First-principles data

| compound | space group | method | mean distance from the Nd site to its 3 nearest neighbours [Å] |
|---|---|---|---|
| NdMnOTe2 | C2/m, #12 | PBEsol | 2.355 |